DFT results

r2SCAN meta-GGA predicts that KZnPO4 (space group Pna21) has an absolute value of the nuclear quadrupole coupling constant of zinc of 8.26 MHz, a maximum zinc nuclear quadrupole resonance (NQR) frequency of 2.40 MHz, a principal EFG component Vzz at the P site of -0.181 ×10²¹ V/m² and an EFG asymmetry (P) of 0.84. r2SCAN meta-GGA predicts that ZrTi2Ga (space group P2/m, No. 10) has an absolute value of the nuclear quadrupole coupling constant of gallium of 25.2 MHz and a maximum gallium nuclear quadrupole resonance (NQR) frequency of 12.8 MHz.